Calculated properties

scandium sesquitelluride (Sc2Te3) (space group No. 11) by rev-vdW-DF2 (remark: doubtful: the gap is so narrow that the bands may be inverted) => hole eff. mass (directional harmonic avg.) 0.213 m_e